With r²SCAN, we obtain for Sn substituting for In in TaRu2In (space group P4/mmm) (1 in 8) a length of lattice vector a of 3.189 Å, a c of 6.327 Å, an average nearest-neighbor distance at the 14-coordinate dopant site of 2.964 Å and a relative change in volume per atom of 0.021 %.

With DFT-LDA, we obtain for a (1 0 0)-oriented monoclinic NiCu5 surface (space group C2/m, #12) (15.0 Å film) (remark: doubtful: it includes the strain energy of another functional's geometry) a surface formation energy of 2.55 J/m².

Calculations on trigonal K2MgCoH6 (space group P-3m1, #164) with GGA-PBEsol yield a near-Fermi-level density of states (DOS, window half-width ≈ 0.2 eV) of 0.288 states/eV per atom, a polycrystalline shear modulus in the Voigt-Reuss-Hill approximation of 15.69 GPa, a Young's modulus (Voigt–Reuss–Hill average) of 38.21 GPa, a C11 of 36.91 GPa, a C12 of 12.81 GPa and a C13 of 1.42 GPa.

Calculations on orthorhombic Ti3Fe5RuSi3 (space group Imm2, #44) with PET-OMat-S+D3(BJ) (machine-learned potential) yield a volume of 11.5 A^3/atom.

With HISS, we obtain for a (0 0 1)-oriented monoclinic barium titanium oxide surface (space group C2/c, #15) (11.9 Å film) a theoretical electronic band gap of 6.04 eV. In the lab, bulk BaTiO3 (tetragonal perovskite) shows a band gap of 3.2 eV (approximate value).

Calculations on a two-dimensional (2D) nanosheet of monoclinic Sn2ZrF8 (space group C2/m, #12) (2 layers) with HSE yield an E_vac − E_VBM of 7.16 eV.

With SG4, we obtain for the (11-20) surface of HgBiAs (space group R3m) (8.0 Å film) (remark: doubtful: it includes the strain energy of another functional's geometry) a surface formation energy of 0.33 J/m².

With HISS, we obtain for rhombohedral Ta6Ru7 (space group R-3m, #166) a near-Fermi-level density of states (DOS, window half-width ≈ 0.4 eV) of 0.894 states/eV per atom.